{"compound": "gaseous Pd(NH2)(hfac)", "system": "name: amido(hexafluoroacetylacetonato)palladium", "method": "binary-encounter-Bethe (BEB) theory on Hartree-Fock orbitals with an ωB97M-V threshold", "remark": "not checked against measurements", "total electron ionization cross section at 10 eV [Å²]": 0.0886, "total electron ionization cross section at 12 eV [Å²]": 0.474, "total electron ionization cross section at 15 eV [Å²]": 1.42, "total electron ionization cross section at 20 eV [Å²]": 3.99, "total electron ionization cross section at 30 eV [Å²]": 10.3, "total electron ionization cross section at 50 eV [Å²]": 17.6}
{"compound": "gaseous BHI2", "system": "name: diiodoborane", "method": "binary-encounter-Bethe (BEB) theory on G0W0 levels//ωB97X-D3(BJ)", "remark": "not checked against measurements", "total electron ionization cross section at 10 eV [Å²]": 0.0446, "total electron ionization cross section at 12 eV [Å²]": 1.31, "total electron ionization cross section at 15 eV [Å²]": 3.80, "total electron ionization cross section at 20 eV [Å²]": 7.21, "total electron ionization cross section at 30 eV [Å²]": 11.1, "total electron ionization cross section at 50 eV [Å²]": 13.2}
{"compound": "gaseous PbI4", "system": "name: lead tetraiodide", "method": "binary-encounter-Bethe (BEB) theory on G0W0 levels//ωB97X-D3(BJ)", "remark": "not checked against measurements; too low, as an outer core shell is left out", "total electron ionization cross section at 10 eV [Å²]": 0.00520, "total electron ionization cross section at 12 eV [Å²]": 3.04, "total electron ionization cross section at 15 eV [Å²]": 8.58, "total electron ionization cross section at 20 eV [Å²]": 15.3, "total electron ionization cross section at 30 eV [Å²]": 22.7, "total electron ionization cross section at 50 eV [Å²]": 26.2}
{"compound": "gaseous PhCHO", "system": "name: benzaldehyde", "method": "binary-encounter-Bethe (BEB) theory on G0W0 levels//ωB97X-D3(BJ)", "remark": "not checked against measurements", "total electron ionization cross section at 10 eV [Å²]": 0.0819, "total electron ionization cross section at 12 eV [Å²]": 0.823, "total electron ionization cross section at 15 eV [Å²]": 2.34, "total electron ionization cross section at 20 eV [Å²]": 5.80, "total electron ionization cross section at 30 eV [Å²]": 11.2, "total electron ionization cross section at 50 eV [Å²]": 15.9}
{"compound": "gaseous ScMe2(OH)", "system": "name: hydroxodimethylscandium", "method": "binary-encounter-Bethe (BEB) theory on G0W0 levels//ωB97X-D3(BJ)", "remark": "not checked against measurements", "total electron ionization cross section at 10 eV [Å²]": 0.240, "total electron ionization cross section at 12 eV [Å²]": 0.899, "total electron ionization cross section at 15 eV [Å²]": 2.64, "total electron ionization cross section at 20 eV [Å²]": 5.67, "total electron ionization cross section at 30 eV [Å²]": 9.65, "total electron ionization cross section at 50 eV [Å²]": 12.7}
{"compound": "gaseous Y(NH2)3", "system": "name: triamidoyttrium", "method": "binary-encounter-Bethe (BEB) theory on G0W0 levels//ωB97X-D3(BJ)", "remark": "not checked against measurements", "total electron ionization cross section at 10 eV [Å²]": 0.519, "total electron ionization cross section at 12 eV [Å²]": 1.57, "total electron ionization cross section at 15 eV [Å²]": 3.48, "total electron ionization cross section at 20 eV [Å²]": 6.57, "total electron ionization cross section at 30 eV [Å²]": 10.4, "total electron ionization cross section at 50 eV [Å²]": 13.6}
{"compound": "gaseous SnMe2(OMe)2", "system": "name: dimethoxodimethyltin", "method": "binary-encounter-Bethe (BEB) theory on Hartree-Fock orbitals with an ωB97M-V threshold", "remark": "not checked against measurements", "total electron ionization cross section at 10 eV [Å²]": 0.0495}
{"compound": "gaseous OsO2Cl2", "system": "name: dichlorodioxoosmium", "method": "binary-encounter-Bethe (BEB) theory on G0W0 levels//ωB97X-D3(BJ)", "remark": "not checked against measurements", "total electron ionization cross section at 10 eV [Å²]": 0.00517, "total electron ionization cross section at 12 eV [Å²]": 0.221, "total electron ionization cross section at 15 eV [Å²]": 1.47, "total electron ionization cross section at 20 eV [Å²]": 4.63, "total electron ionization cross section at 30 eV [Å²]": 9.13, "total electron ionization cross section at 50 eV [Å²]": 13.1}
{"compound": "gaseous Zr(SiMe3)Cl3", "system": "name: trichloro(trimethylsilyl)zirconium", "method": "binary-encounter-Bethe (BEB) theory on G0W0 levels//ωB97X-D3(BJ)", "remark": "not checked against measurements", "total electron ionization cross section at 10 eV [Å²]": 0.284, "total electron ionization cross section at 12 eV [Å²]": 0.921, "total electron ionization cross section at 15 eV [Å²]": 4.40, "total electron ionization cross section at 20 eV [Å²]": 11.5, "total electron ionization cross section at 30 eV [Å²]": 20.5, "total electron ionization cross section at 50 eV [Å²]": 27.2}
{"compound": "gaseous La(OH)(OiPr)2", "system": "name: hydroxodiisopropoxolanthanum", "method": "binary-encounter-Bethe (BEB) theory on G0W0 levels//ωB97X-D3(BJ)", "remark": "not checked against measurements", "total electron ionization cross section at 10 eV [Å²]": 0.272, "total electron ionization cross section at 12 eV [Å²]": 1.43, "total electron ionization cross section at 15 eV [Å²]": 4.60, "total electron ionization cross section at 20 eV [Å²]": 11.1, "total electron ionization cross section at 30 eV [Å²]": 20.3, "total electron ionization cross section at 50 eV [Å²]": 28.2}
{"compound": "gaseous GeHBr2", "system": "name: dibromogermyl radical", "method": "binary-encounter-Bethe (BEB) theory on G0W0 levels//ωB97X-D3(BJ)", "remark": "not checked against measurements", "total electron ionization cross section at 10 eV [Å²]": 0.105, "total electron ionization cross section at 12 eV [Å²]": 0.780, "total electron ionization cross section at 15 eV [Å²]": 3.05, "total electron ionization cross section at 20 eV [Å²]": 6.37, "total electron ionization cross section at 30 eV [Å²]": 10.3, "total electron ionization cross section at 50 eV [Å²]": 12.6}
{"compound": "gaseous GaCl(NMe2)", "system": "name: chloro(dimethylamido)gallium", "method": "binary-encounter-Bethe (BEB) theory on Hartree-Fock orbitals with an ωB97M-V threshold", "remark": "not checked against measurements", "total electron ionization cross section at 10 eV [Å²]": 0.339, "total electron ionization cross section at 12 eV [Å²]": 0.859, "total electron ionization cross section at 15 eV [Å²]": 2.26}
{"compound": "gaseous NEtMe", "system": "name: ethylmethylaminyl radical", "method": "binary-encounter-Bethe (BEB) theory on G0W0 levels//ωB97X-D3(BJ)", "remark": "not checked against measurements", "total electron ionization cross section at 10 eV [Å²]": 0.0232, "total electron ionization cross section at 12 eV [Å²]": 0.323, "total electron ionization cross section at 15 eV [Å²]": 1.19, "total electron ionization cross section at 20 eV [Å²]": 3.59, "total electron ionization cross section at 30 eV [Å²]": 7.27, "total electron ionization cross section at 50 eV [Å²]": 10.4}
{"compound": "gaseous La(NH2)(OiPr)2", "system": "name: amidodiisopropoxolanthanum", "method": "binary-encounter-Bethe (BEB) theory on G0W0 levels//ωB97X-D3(BJ)", "remark": "not checked against measurements", "total electron ionization cross section at 10 eV [Å²]": 0.541, "total electron ionization cross section at 12 eV [Å²]": 1.87, "total electron ionization cross section at 15 eV [Å²]": 5.20, "total electron ionization cross section at 20 eV [Å²]": 11.9, "total electron ionization cross section at 30 eV [Å²]": 21.4, "total electron ionization cross section at 50 eV [Å²]": 29.4}
{"compound": "gaseous MoF", "system": "name: molybdenum monofluoride", "method": "binary-encounter-Bethe (BEB) theory on G0W0 levels//ωB97X-D3(BJ)", "remark": "not checked against measurements", "total electron ionization cross section at 10 eV [Å²]": 0.525, "total electron ionization cross section at 12 eV [Å²]": 1.27, "total electron ionization cross section at 15 eV [Å²]": 2.34, "total electron ionization cross section at 20 eV [Å²]": 3.96, "total electron ionization cross section at 30 eV [Å²]": 5.83, "total electron ionization cross section at 50 eV [Å²]": 7.20}
{"compound": "gaseous LuOCl", "system": "name: chlorooxolutetium", "method": "binary-encounter-Bethe (BEB) theory on G0W0 levels//ωB97X-D3(BJ)", "remark": "not checked against measurements", "total electron ionization cross section at 10 eV [Å²]": 0.0786, "total electron ionization cross section at 12 eV [Å²]": 0.774, "total electron ionization cross section at 15 eV [Å²]": 2.42, "total electron ionization cross section at 20 eV [Å²]": 4.67, "total electron ionization cross section at 30 eV [Å²]": 7.48, "total electron ionization cross section at 50 eV [Å²]": 9.82}
{"compound": "gaseous AsMe2(tBu)", "system": "name: (tert-butyl)dimethylarsine", "method": "binary-encounter-Bethe (BEB) theory on G0W0 levels//ωB97X-D3(BJ)", "remark": "not checked against measurements", "total electron ionization cross section at 10 eV [Å²]": 0.409, "total electron ionization cross section at 12 eV [Å²]": 1.30, "total electron ionization cross section at 15 eV [Å²]": 3.68, "total electron ionization cross section at 20 eV [Å²]": 9.07, "total electron ionization cross section at 30 eV [Å²]": 16.5, "total electron ionization cross section at 50 eV [Å²]": 22.1}
{"compound": "gaseous Zr(NH2)3(NMe2)", "system": "name: triamido(dimethylamido)zirconium", "method": "binary-encounter-Bethe (BEB) theory on G0W0 levels//ωB97X-D3(BJ)", "remark": "not checked against measurements", "total electron ionization cross section at 10 eV [Å²]": 0.666, "total electron ionization cross section at 12 eV [Å²]": 1.98, "total electron ionization cross section at 15 eV [Å²]": 4.61, "total electron ionization cross section at 20 eV [Å²]": 9.64, "total electron ionization cross section at 30 eV [Å²]": 16.4, "total electron ionization cross section at 50 eV [Å²]": 21.9}
{"compound": "gaseous Ru(OMe)3", "system": "name: trimethoxoruthenium", "method": "binary-encounter-Bethe (BEB) theory on Hartree-Fock orbitals with an ωB97M-V threshold", "remark": "not checked against measurements", "total electron ionization cross section at 10 eV [Å²]": 0.118}
{"compound": "gaseous PbH2", "system": "name: lead dihydride", "method": "binary-encounter-Bethe (BEB) theory on G0W0 levels//ωB97X-D3(BJ)", "remark": "not checked against measurements; too low, as an outer core shell is left out", "total electron ionization cross section at 10 eV [Å²]": 0.283, "total electron ionization cross section at 12 eV [Å²]": 1.17, "total electron ionization cross section at 15 eV [Å²]": 2.40, "total electron ionization cross section at 20 eV [Å²]": 3.93, "total electron ionization cross section at 30 eV [Å²]": 5.49, "total electron ionization cross section at 50 eV [Å²]": 6.02}
{"compound": "gaseous Ti(OMe)4(NHMe2)", "system": "name: (dimethylamine)tetramethoxotitanium", "method": "binary-encounter-Bethe (BEB) theory on Hartree-Fock orbitals with an ωB97M-V threshold", "remark": "not checked against measurements", "total electron ionization cross section at 10 eV [Å²]": 0.179, "total electron ionization cross section at 12 eV [Å²]": 0.730, "total electron ionization cross section at 15 eV [Å²]": 2.78, "total electron ionization cross section at 20 eV [Å²]": 8.23, "total electron ionization cross section at 30 eV [Å²]": 17.4, "total electron ionization cross section at 50 eV [Å²]": 25.8}
{"compound": "gaseous Al(acac)3", "system": "name: tris(acetylacetonato)aluminium", "method": "binary-encounter-Bethe (BEB) theory on G0W0 levels//ωB97X-D3(BJ)", "remark": "not checked against measurements", "total electron ionization cross section at 10 eV [Å²]": 0.888, "total electron ionization cross section at 12 eV [Å²]": 2.64, "total electron ionization cross section at 15 eV [Å²]": 7.04, "total electron ionization cross section at 20 eV [Å²]": 17.9, "total electron ionization cross section at 30 eV [Å²]": 34.0, "total electron ionization cross section at 50 eV [Å²]": 47.9}
{"compound": "gaseous SH(NEt2)", "system": "name: (diethylamido)hydridosulfur", "method": "binary-encounter-Bethe (BEB) theory on G0W0 levels//ωB97X-D3(BJ)", "remark": "not checked against measurements", "total electron ionization cross section at 10 eV [Å²]": 0.235, "total electron ionization cross section at 12 eV [Å²]": 0.909, "total electron ionization cross section at 15 eV [Å²]": 2.79, "total electron ionization cross section at 20 eV [Å²]": 6.91, "total electron ionization cross section at 30 eV [Å²]": 12.9, "total electron ionization cross section at 50 eV [Å²]": 17.6}
{"compound": "gaseous P(NHMe)3", "system": "name: tris(methylamino)phosphine", "method": "binary-encounter-Bethe (BEB) theory on G0W0 levels//ωB97X-D3(BJ)", "remark": "not checked against measurements", "total electron ionization cross section at 10 eV [Å²]": 0.591, "total electron ionization cross section at 12 eV [Å²]": 1.66, "total electron ionization cross section at 15 eV [Å²]": 3.67, "total electron ionization cross section at 20 eV [Å²]": 8.20, "total electron ionization cross section at 30 eV [Å²]": 14.7, "total electron ionization cross section at 50 eV [Å²]": 20.1}